[DFT-PBE] SnC2Si9 [#143], +2% (0001) biaxial strain: lattice constant a = 6.455 Å, lattice constant c = 6.012 Å, density = 3.028 g/cm³, mean distance to the nearest neighbour = 2.039 Å, shortest distance from Si to its first shell of neighbours = 1.928 Å, longest distance from Si to its first shell of neighbours = 2.438 Å
[PBE+SOC] Sn2SSe [#166], at a pressure of 2 GPa: theoretical band gap = 0.19 eV